Computed values

## Sc₃NbN₄ (P6₃/mmc, No. 194)
r²SCAN results
E_form: -2.03 eV per atom

## Y₃Ga₃Cr₂O₁₂ (Ia3̄d, No. 230)
r2SCAN+U results
E_form: -2.97 eV per atom

## ordered Mg₀.₅Cd₀.₅P₄ (C222₁, No. 20)
r2SCAN+rVV10 results
E_form: -0.26 eV per atom

## TiNb2 (P-3m1)
r2SCAN+rVV10 results
E_form: 0.02 eV per atom

## Na3Li29Cu10Al22 (I-43m)
r²SCAN results
E_form: -0.14 eV per atom

## Ag2Te3 (R-3m)
r²SCAN results
E_form: 0.02 eV per atom

## PtInGa (F4̄3m, No. 216)
r²SCAN results
E_form: -0.56 eV per atom

## Ba₂AlTaO₆ (Fm3̄m, No. 225)
HSE06 results
E_form: -3.11 eV per atom